Calculated properties

Formula & Space group & Case & Method & Remark & Result \\
\hline
β-Ga2O3 & C2/m & Au on Ga's site, on the Ga site with 6 O neighbours at a mean 2.00 Å, net spin 1 μB at charge +1 and 0 μB at charge 0 & DFT (r2SCAN) & such barriers missed their lab check, and real ones can be far lower & classical electron-capture energy barrier from the crossing of the configuration-coordinate curves, initial charge +1 0.06 eV; ΔE$_{b}$ for e⁻ capture (Marcus), initial charge state +1 0.09 eV \\
4H-silicon carbide & P6$_{3}$mc & germanium at the silicon position adjacent to a silicon-on-carbon antisite defect, Si_h–C_k site pair, total magnetization 1 μ_B (q = +1) and 0 μ_B (q = 0) & HISS & the same atoms are lower as another defect; the carrier changes its orbital on the way; from an extrapolated curve; such barriers missed their lab check, and real ones can be far lower & classical hole capture barrier at charge 0 from the configuration coordinate diagram 0.00 eV \\